{"formula": "Al3InSb2As2", "sg": "Cmm2", "xc": "MACE-MPA-0 (machine-learned potential)", "ΔHf [eV per atom]": -0.25}
{"formula": "Ti2TaNi3Ge3", "sg": "#38", "xc": "DFT-PBE", "ΔHf [eV per atom]": -0.52}